* CaZnIn (P63/mmc, #194): r2SCAN B0 46 GPa
* SrNi2In9 (P6/mmm, #191): r2SCAN B0 58 GPa